Computed values

At the DFT (r2SCAN) level, Nb₂VO₆ [P4₂/mnm] shows a formation enthalpy of -2.82 eV atom⁻¹.